## Al diffusion along the Σ5 (001) twist grain boundary in bcc Mo
PBEsol results
remark: the same calculation in r2SCAN missed its lab check
Al–V pair migration energy along [310] (Mo sites): 1.19 eV
Al–V pair migration energy along [-130] (Mo sites): 1.19 eV
diffusion barrier of the Al interstitial or interstitialcy along [310]: 1.62 eV
diffusion barrier of the Al interstitial or interstitialcy along [-130]: 1.62 eV